Computed values

* clean Pt(111) surface, one impact of a neutral 14.3 eV Xe atom, incidence angle 45° from the surface normal, impact parameters 1.71 and 0.47 Å to two top-layer Pt atoms, slab at 0 K: r²SCAN molecular dynamics (remark: not checked against measurements; one trajectory, not a mean) kinetic energy of the reflected Xe 7.72 eV, share of its energy that the reflected Xe keeps 54.0 %, exit angle of the reflected Xe (from the normal) 45 degrees, scattering angle of the reflected Xe (from its incident direction) 91 degrees